Calculated properties

[LDA] rutile TiO₂(110) surface, d_slab = 6.4 Å: surface energy = 0.6 J/m2; vs measured: TiO2 (rutile, P42/mnm): mean surface energy = 2.2 J/m² (calorimetry)
[PET-OMat-S (machine-learned potential)] tetragonal GaSb(100) surface (#119), d_slab = 16.6 Å: surface energy = 0.2 J/m2
[r2SCAN] Ga2Al3As4Sb (R3m), (11-20) surface, 8.2 Å film (remark: doubtful: it includes the strain energy of another functional's geometry): surface energy = 0.7 J/m2
[PBEsol] tetragonal MoO₂(001) surface, d_slab = 8.0 Å (remark: doubtful: it includes the strain energy of another functional's geometry): surface energy = 1.1 J/m2
[PET-OMat-S (machine-learned potential)] rhombohedral CoAl(112̄0) surface (#166), d_slab = 9.4 Å: surface energy = 1.9 J/m2
[PBE+D3(BJ)] sphalerite ZnTe(110) surface, d_slab = 6.6 Å (remark: doubtful: it includes the strain energy of another functional's geometry): surface energy = 0.5 J/m2; vs measured: surface energy = 0.56 J/m² ((110) face, fracture energy, fracture experiments)
[WC] monoclinic FeCoSi₄(001) surface (#12), d_slab = 12.9 Å (remark: doubtful: it includes the strain energy of another functional's geometry): surface energy = 2.2 J/m2
[PBE+D3] tetragonal AgCu₂AuSn₂(100) surface (#107), d_slab = 6.3 Å (remark: doubtful: it includes the strain energy of another functional's geometry): surface energy = 1.1 J/m2
[r2SCAN] monoclinic ordered NiGe₀.₅Si₀.₅(010) surface (#11), d_slab = 5.1 Å (remark: doubtful: it includes the strain energy of another functional's geometry): surface energy = 1.7 J/m2
[r2SCAN] rhombohedral ScInF₆(101̄0) surface (#148), d_slab = 8.1 Å (remark: doubtful: the cells may differ in a second way, such as a distortion that only some of them made, so their differences needn't come from the stated change): surface energy = 0.9 J/m2
[PBEsol] tetragonal Sc₂CN(110) surface (#123), d_slab = 11.5 Å (remark: doubtful: it includes the strain energy of another functional's geometry): surface energy = 1.4 J/m2
[WC] C16 Zr₂Rh(101) surface, d_slab = 4.2 Å (remark: doubtful: it includes the strain energy of another functional's geometry): surface energy = 2.0 J/m2
[PET-OMat-S (machine-learned potential)] TiFe3Co2 (Cmmm), (100) surface, 4.0 Å film: surface energy = 2.3 J/m2
[SevenNet-l3i5 (machine-learned potential)] Cu3Au-type TiZn₃(111) surface, d_slab = 13.4 Å: surface energy = 1.2 J/m2
[PET-MAD-S 1.6 (machine-learned potential)] tetragonal ordered ZnS₀.₂Se₀.₈(100) surface (#119), d_slab = 5.9 Å: surface energy = 0.5 J/m2
[PBE] L12 Ni₃Fe(111) surface, d_slab = 6.1 Å: surface energy = 2.0 J/m2